HISS gives H-containing P_C complex near the SiO2/4H-SiC(11-20) interface (d = 2.1 Å into 4H-SiC from interface 1) (remark: one site in one model; a metastable level in HSE06; includes a wider rearrangement of the stack; its depth differs with its charge; the same calculation in HSE06 missed its lab check) a +2/+1 trap level above the valence band edge of 4H-SiC of 1.44 eV.